r²SCAN run on ordered Zr0.5Ti1.5N (space group No. 38) finished: mean interatomic distance between titanium and its 3 nearest neighbouring atoms = 2.088 Å
GGA-PBEsol run on TeV3 (space group No. 223) finished: formation energy per atom = -0.21 eV/atom